{"formula": "La₂NiP₂", "sg": "I4/mmm", "xc": "HSE12s", "N(E) within ~0.2 eV of EF [states/eV per atom]": 0.139}
{"formula": "SrPtGa2Si", "sg": "I4mm", "xc": "HSE06", "computed band-gap energy [eV]": 0.00}
{"formula": "SbNO", "sg": "P4̄", "xc": "HSE06", "computed min. direct gap [eV]": 2.311}
{"formula": "Sc3ZrO", "sg": "Pm-3m", "xc": "r2SCAN", "incompressibility [GPa]": 92}
{"formula": "AlIn3P2Sb2", "sg": "Cm", "xc": "OFR2", "formation energy [eV per atom]": -0.26}
{"formula": "KLiO", "sg": "Cmce", "case": "sheared by +0.75% between the [100] and [010] axes", "xc": "GW (G0W0@PBEsol)", "computed band-gap energy [eV]": 4.60}
{"formula": "Li₂ClI", "sg": "I4̄2d", "xc": "r2SCAN", "lattice constant a [angstrom]": 5.941, "lattice constant c [angstrom]": 11.86, "calculated density [g/cc]": 2.796, "mean distance to the closest neighbouring atom [angstrom]": 2.492, "shortest Li–neighbor distance in the first coordination shell [angstrom]": 2.399, "maximum first-shell bond length around lithium [angstrom]": 2.399}
{"formula": "BaMgCu₂", "sg": "R3̄m", "xc": "HSE06", "incompressibility [GPa]": 34}
{"formula": "Hf₃NbC₂N₂", "sg": "P4/mmm", "xc": "PBEsol", "N(E) within ~0.2 eV of EF [states/eV per atom]": 0.300, "Hill shear modulus [GPa]": 190.7, "Young's modulus E in the Hill approximation [GPa]": 466.6, "elastic constant C11 [GPa]": 533.5, "elastic constant C12 [GPa]": 217.9, "elastic constant C13 [GPa]": 106.5}
{"formula": "BaGa₃Al", "sg": "I4mm", "xc": "PBEsol", "N(E) within ~0.2 eV of EF [states/eV per atom]": 0.298}
{"formula": "CsInS2", "sg": "I4/mcm", "xc": "PET-OMAD-S (machine-learned potential)", "lowest q = 0 optical phonon frequency ν_opt (minus sign if imaginary) [cm-1]": 46.92}
{"formula": "TaSnSSe₃", "sg": "P3m1", "xc": "r2SCAN-L", "N(E) within ~0.2 eV of EF [states/eV per atom]": 0.603}
{"formula": "Y2CS", "sg": "R3m", "case": "-1.5% biaxial strain in the (11-20) plane", "xc": "PBEsol0", "computed band-gap energy [eV]": 1.61}
{"formula": "SrCaZnAs₂", "sg": "Cmc2₁", "case": "-0.8% (100) biaxial strain", "xc": "PBEsol", "remark": "without LO-TO splitting", "ω_max(Γ) [cm-1]": 261}
{"formula": "IrAg₂In₃", "sg": "P2/m", "xc": "PBEsol+SOC", "remark": "doubtful: it includes the strain energy of another functional's geometry", "formation energy [eV per atom]": 0.07}
{"formula": "Zr₃S₂SeTe₃", "sg": "Cm", "case": "at p = 6 GPa", "xc": "rVV10", "lowest q = 0 optical phonon frequency ν_opt (minus sign if imaginary) [cm-1]": 41.71}
{"formula": "Cu₆S₂Se", "sg": "I4/mmm", "xc": "PBEsol", "formation energy [eV per atom]": -0.05}
{"formula": "SrPd₇", "sg": "Fm3̄m", "xc": "SG4", "formation energy [eV per atom]": -0.11}
{"formula": "B2 RhIn", "case": "+1.6% (110) biaxial strain", "xc": "PET-OMat-S (machine-learned potential)", "remark": "without LO-TO splitting", "ω_max(Γ) [cm-1]": 170}
{"formula": "Rb₂NbSeBr₃F₂", "sg": "Fmm2", "xc": "LDA", "formation energy [eV per atom]": -2.04}
{"formula": "TiSiC₂", "sg": "P6₃mc", "case": "-4.5% biaxial (101̄0) strain at constant perpendicular cell length", "xc": "PBEsol", "elastic strain energy [meV atom⁻¹]": 67.35, "direction-averaged in-plane stress σip (positive for tension) [GPa]": -22.25}
{"formula": "Lu₃CuO₆", "sg": "P1̄", "xc": "r2SCAN+rVV10", "computed min. direct gap [eV]": 1.045}
{"formula": "TaOCl₂Br", "sg": "C2/m", "xc": "GW (G0W0@r2SCAN)", "computed band-gap energy [eV]": 4.77}
{"formula": "CoSc₃N", "sg": "Pm3̄m", "xc": "LDA", "net spin moment [Bohr magnetons per atom]": 0.00}